Simulation summary

Q: What does r2SCAN give for Ge1 Nd1 P1 Th1 [I4<sub>1</sub>md]?
A: The volume is 26.9 Å³/atom.

Task: estimate the an optimally tuned hybrid (PBE-based) result for B2 Mg1 O5 Pb1 [P-1].
Answer: tuned share of exact exchange at short range 31.2 % and spread of the Wannier function that it's tuned on 0.98 Å²